First-principles data

Compound; System; Functional; Remark; Result
the reaction CH2C* + O* → CHC* + OH* on Ir(211); -; RPBE//rev-vdW-DF2; not checked against measurements; Δ_rE for separately adsorbed species -0.11 eV
W(110) with 0.9 F per nm² on its terrace; etch step *WO + *F → WOF(g) (the W is an adatom, and takes F from the terrace), 1.13 nm² cell; RPBE//r²SCAN+rVV10; "not checked against measurements; the open-shell product is less sure"; "ΔE_rxn including desorption of the products 4.03 eV; energy to desorb the gaseous product 5.29 eV"
cleavage of iodine from surface-bound AlI3, with AlI2 and I both staying adsorbed, on θ-CuAl2(001) terminated by aluminum; -; RPBE//rev-vdW-DF2; this method puts whole depositions too far uphill; Δ_rE for separately adsorbed species -0.01 eV
the reaction RuO(acac)* → RuO* + acac* on Ru(0001); acac: acetylacetonate; optB88-vdW//rev-vdW-DF2; this method puts whole depositions too far uphill; Δ_rE for separately adsorbed species 0.11 eV
bond scission of adsorbed Al(CH3)F2 that gives Al(CH3)F* and F* on molybdenum (111); -; r²SCAN+rVV10//rev-vdW-DF2; this method puts whole depositions too far uphill; Δ_rE for separately adsorbed species 0.72 eV
the reaction CH2CHCH2O* → CH2CHCHO* + H* on Rh(111); -; optB88-vdW//rev-vdW-DF2; not checked against measurements; Δ_rE for separately adsorbed species -0.60 eV
methylated amorphous SiO2 (a model of SiOCH), with 2.8 Si-CH3 and 1.4 OH per nm²; "reaction O-H* + Ru(EtCp)(NC4H4) → O-Ru(EtCp)* + pyrrole (Ru(EtCp)(NC4H4) = (ethylcyclopentadienyl)(pyrrolyl)ruthenium) at a full inhibitor layer of (dimethylamino)trimethylsilane (bound by SiMe3(NMe2) + H* → SiC3H9* + C2H7N; 0.7 per nm²), 1.45 nm² cell"; HSE06-D3(BJ)//r²SCAN+rVV10; "not checked against measurements; one patch of a glass that a learned potential made; the slab may have a lower form"; "reaction energy with the products still adsorbed, referenced to the separated reactants 0.53 eV; overall reaction energy, separated reactants to separated products 1.44 eV"
Si2H6(a) + Cl(a) → SiH3SiH2(a) + HCl(a) on tetragonal MoSi2(112) (Si-terminated); -; r²SCAN+rVV10//rev-vdW-DF2; not checked against measurements; Δ_rE for separately adsorbed species 0.61 eV
otherwise clean Si(001)-2×1, strained by −1.5% in its plane; "reaction SiH2Cl* → SiHCl* + H* (decomposition of an adsorbed fragment; the group's H moves to a surface Si atom that is three or more bonds from its site, and its Si atom bonds to a surface Si atom that is two bonds from its site) at the two atoms of one dimer (Si-SiH2Cl and Si-Cl), 2.29 nm² cell"; RPBE//r²SCAN+rVV10; not checked against measurements; energy change of the reaction -0.67 eV
the reaction CHNH2* → CNH2* + H* on Si-terminated Mo3Si(110); -; rev-vdW-DF2; not checked against measurements; Δ_rE for separately adsorbed species 0.57 eV
OH-terminated disordered RuO2 layer on Ru(0001) at 3.8 OH/nm², modelling native ruthenium oxide; "reaction Ru(EtCp)2 → C14H17Ru* + H* (by C-H scission; Ru(EtCp)2 = bis(ethylcyclopentadienyl)ruthenium) at a full inhibitor layer of (dimethylamino)trimethylsilane (bound by SiMe3(NMe2) + H* → SiC3H9* + C2H7N; 2.5 per nm²), 1.57 nm² supercell"; rev-vdW-DF2//r²SCAN+rVV10; "not checked against measurements; a product has no bond to the surface, and might desorb; its electronic state is in doubt; one patch of a glass that a learned potential made"; reaction energy with the products still adsorbed, referenced to the separated reactants 1.53 eV
the reaction iPr-amd* → CH3CH(CH2)NC(CH3)NCH(CH3)CH3* + H* on Co(0001); iPr-amd: N,N'-diisopropylacetamidinate; rev-vdW-DF2; not checked against measurements; Δ_rE for separately adsorbed species -0.18 eV
splitting of surface-bound Al(C2H5)2(acac) into Al(C2H5)2 and acac adsorbates on the CoAl(110) surface terminated by aluminum and cobalt; acac: acetylacetonate; RPBE//rev-vdW-DF2; "this method puts whole depositions too far uphill; the program warned about an electronic state"; Δ_rE for separately adsorbed species 0.24 eV
the reaction CCHN* → CHC* + N* on Al/Ni-terminated NiAl(110); -; r²SCAN+rVV10//rev-vdW-DF2; not checked against measurements; Δ_rE for separately adsorbed species -0.23 eV
bare Cu(111); reaction MoCl5 → MoCl4* + Cl*, 0.88 nm² cell; optB88-vdW//r²SCAN+rVV10; not checked against measurements; reaction energy with the products still adsorbed, referenced to the separated reactants -2.86 eV
pristine C54-TiSi2(001); "reaction Hf(NMe2)4 → Hf(NMe2)3* + NMe2* (Hf(NMe2)4 = tetrakis(dimethylamido)hafnium) at a full inhibitor layer of bis(dimethylamino)dimethylsilane (bound by SiMe2(NMe2)2 → SiC4H12N* + C2H6N*; 1.3 per nm²), 1.57 nm² supercell"; r²SCAN+rVV10; "not checked against measurements; a product has no bond to the surface, and might desorb; the inhibitors move aside, over an unknown barrier; the slab has a lower form"; reaction energy with the products still adsorbed, referenced to the separated reactants 1.76 eV
splitting of Rh(CH3)(CO)2* into Rh(CO)2* + CH3* on the mixed aluminum/rhodium-terminated RhAl(110) surface; -; optB88-vdW//rev-vdW-DF2; this method puts whole depositions too far uphill; Δ_rE for separately adsorbed species -0.32 eV
CH4* dissociation to CH3* + H* on the IrAl(110) surface exposing both Al and Ir; -; rev-vdW-DF2; not checked against measurements; Δ_rE for separately adsorbed species -0.08 eV
*CHCHCCH decomposition to *CHCHC + *CH over the Ni/Si-terminated (010) facet of NiSi (lattice constants b < a < c); -; rev-vdW-DF2; not checked against measurements; Δ_rE for separately adsorbed species -0.08 eV
Mo(NH2)F4* dissociation to Mo(NH2)F3* and F* on the Mo/N termination of β-Mo2N(001); -; r²SCAN+rVV10//rev-vdW-DF2; "this method puts whole depositions too far uphill; may include the slab's own magnetism"; Δ_rE for separately adsorbed species -0.25 eV